Simulation summary

At the GGA-PBE level, orthorhombic ordered Hf0.25Ti0.75 (Imm2) shows a calculated bandgap energy of 0.0 eV.